When ScCuGe (space group P-62m) is calculated with r2SCAN, the formation energy is -0.7 eV/atom.